Calculated properties

When Nb2O5 (phase not stated) is measured, the electron affinity is 4.25 eV. With DFT-PBEsol, we obtain for the (010) facet of Nb₂O₅ (space group Pmmn, no. 59) (thickness t = 6.5 Å) an electron affinity of 4.03 eV. With DFT (LDA), we obtain for YGaO₃ (space group R3c, no. 161) a mean electron mass of 0.46 electron masses. Calculations on a Mn-for-Cu substitution (Mn_{Cu}) in CoCuAl (space group F4̄3m, no. 216) (substitution level 1/8) with MACE-MPA-0 (machine-learned potential) yield a substitution energy of -0.40 eV. With DFT-PBEsol, we obtain for CuNiS₂ (space group P3m1, no. 156) a lattice constant a of 3.589 Å, a lattice constant c of 16.38 Å, a density of 5.082 g/cm³, a mean distance to the nearest neighbour of 2.173 Å and a mean distance from S to its 4 nearest neighbours of 2.192 Å. Calculations on a (110) slab of AgSe (~10 Å thick, outermost Se replaced by Br) with r2SCAN+SOC yield a density of states within about 0.2 eV of the Fermi level of 0.739 states/eV per atom. Calculations on the (112̄0) facet of Au₂AgSn (space group P6̄m2, no. 187) (thickness t = 8.4 Å) with rev-vdW-DF2 yield a work function of 4.34 eV. Calculations on the (100) facet of LuNi₂B₂C (space group I4/mmm, no. 139) (thickness t = 6.9 Å) with DFT-PBEsol yield a density of states within about 0.2 eV of the Fermi level of 0.511 states/eV per atom. With PET-MAD-S 1.6 (machine-learned potential), we obtain for the (100) facet of PbSnSTe (space group Pmmn, no. 59) (thickness t = 8.7 Å) a surface energy of 0.22 J/m². Calculations on ordered In₀.₈Al₀.₁Ga₀.₁P₀.₆As₀.₄ (space group P1, no. 1) with PBE+D3(BJ) yield a volume of 25.7 Å³ per atom. With r2SCAN+rVV10, we obtain for the (100) facet of ordered Mg₀.₈Cd₀.₂S (space group I4̄m2, no. 119) (thickness t = 4.0 Å) a calculated smallest direct gap of 3.374 eV. With MACE-MPA-0+D3(BJ) (machine-learned potential), we obtain for ZnSnO₃ (space group C2/m, no. 12) a shear modulus (Hill average) of 44.93 GPa and a Young's modulus (Hill average) of 120.6 GPa. With r2SCAN+rVV10, we obtain for a neutral Sn antisite on the S site (Sn_{S}) (next to 3 Ti) in Ti₃SnS₈ (space group P3̄m1, no. 164) (36-atom supercell) (remark: doubtful) a density of states within about 0.4 eV of the Fermi level of 0.372 states/eV per atom.